Computed values

monoclinic barium titanate (BaTiO3) in No. 12, (100) surface, thickness t = 12.9 Å by HISS → electron affinity 0.87 eV; vs expt.: BaTiO3 (phase not stated): electron affinity = 3.82 eV (conduction band minimum relative to vacuum)
barite (barium sulfate), (001) surface, thickness t = 7.1 Å by vdW-DF3-opt2 → electron affinity 1.96 eV
monoclinic Ba2BiSbO6(010), thickness t = 12.0 Å by hybrid DFT (HSE06) → electron affinity 2.91 eV
tetragonal lead iron tantalate (Pb2FeTaO6) in No. 87, (100) surface, thickness t = 11.2 Å by r2SCAN+rVV10 (remark: not the ground state) → electron affinity 4.36 eV
monoclinic ordered Hf0.4Zr0.6S1.4Se0.6 in No. 8, sheet, layer count 1 by MS0 → electron affinity 5.07 eV
monoclinic B1 N2 Sc1(001) in No. 12, thickness t = 14.6 Å by DFT (r2SCAN) → electron affinity 4.22 eV
P1 S2 Se1 Zn1, sheet by HLE16 → electron affinity 5.12 eV
Bi1 In1 S1, tellurium incorporated on the sulfur sublattice in a sheet, substitution level 1/12 by DFT (PBEsol) → electron affinity 3.60 eV
orthorhombic O2 Pd1 Rb2(010) in No. 71, thickness t = 9.2 Å by HSE12s → electron affinity 2.46 eV
orthorhombic ordered BaSe0.5Te0.5(010) in No. 59, thickness t = 10.2 Å by DFT (LDA) → electron affinity 2.12 eV
tetragonal C1 Si7(100) in No. 121, thickness t = 10.3 Å by TASK → electron affinity 4.43 eV
rhombohedral Mg2 Pb3 S4 Se1(11-20) in No. 166, thickness t = 6.0 Å by LAK → electron affinity 4.24 eV
monoclinic Al1 As3 Ga2(100) in No. 5, thickness t = 6.0 Å by hybrid DFT (HSE06) → electron affinity 4.65 eV
tetragonal ordered In0.8Ga0.2As(100) in No. 82, thickness t = 19.0 Å by DFT (PBEsol) → electron affinity 4.03 eV
SrTcO3 in C2/m, (100) surface, 18.2 Å film by HLE17 → electron affinity 4.47 eV
monoclinic barium molybdate (BaMoO4) in No. 11, (001) surface, thickness t = 22.4 Å by HISS+SOC → electron affinity 0.91 eV
In1 Se1 Tl1, (100) film, thickness t ≈ 11 Å (ordered-cell indices), K substitution at the outermost Tl sites by DFT (r2SCAN) → electron affinity 1.80 eV
monoclinic ordered In0.25Ga0.75Se0.75S0.25 in No. 6, sheet, N = 2 layers by TASK (remark: doubtful) → electron affinity 3.42 eV
monoclinic Al1 Cd1 Cu1 Te3(010) in No. 8, thickness t = 4.3 Å by DFT (PBEsol) → electron affinity 3.33 eV
Ge5S2Se2Te in Cm, (010) surface, 3.9 Å film by DFT (PBEsol) → electron affinity 3.96 eV
rhombohedral nickel dioxide (NiO2) in No. 166, sheet, N = 4 layers by rVV10 → electron affinity 7.25 eV
rhombohedral ordered ZnS0.5Te0.5(11-20) in No. 160, thickness t = 6.1 Å by WC → electron affinity 3.69 eV
orthorhombic Mo1 Se1 Te1 in No. 58, sheet, N = 3 layers by r2SCAN+D3(BJ) → electron affinity 3.95 eV
tetragonal zinc oxide (ZnO) in No. 87, (110) surface, thickness t = 5.8 Å by DFT (r2SCAN) → electron affinity 3.88 eV; vs expt.: ZnO (P63mc): electron affinity = 4.2 eV